DFT results

lanthanum scandium oxide (La3ScO6) [Amm2] by MACE-MPA-0 (machine-learned potential) → formation energy -3.60 eV per atom
ordered Ba0.5Sr1.5Cu [C2/m] by r2SCAN → density of states within about 0.4 eV of the Fermi level 0.855 states/eV per atom
BaMgCu [P4/nmm] by PBEsol → lowest optical phonon at the zone centre (negative if imaginary) 50.05 cm⁻¹
C15 Co2Ti [Fd-3m], point defect Ta_Co, site fraction 1/16 by N12 → substitution energy 0.62 eV
intermetallic Pd3Ni5 [R-3m], point defect Mn_Ni (next to 12 Ni), doped with 20% manganese by rMS-RPBEl → density of states within about 0.4 eV of the Fermi level 0.826 states/eV per atom, spin polarisation near the Fermi level -45.62 %, net spin moment of the cell 7.599 μB, largest spin moment on one atom 3.450 μB
A-site-ordered perovskite Cu3Fe4LaO12, point defect Cu_Fe^{0}, 40 atoms/cell by PBEsol (remark: doubtful: the run may have ended in a false, metastable or unconverged electronic or spin state) → spin polarisation near the Fermi level -26.12 %, net spin moment of the cell 18.23 μB
CrCuAl2 [P4/mmm] by WC → density of states within about 0.4 eV of the Fermi level 0.565 states/eV per atom, spin polarisation near the Fermi level 2.81 %, largest spin moment on one atom 1.744 μB
SnSc3CN [P-3m1] by r2SCAN (remark: doubtful) → density of states within about 0.4 eV of the Fermi level 0.346 states/eV per atom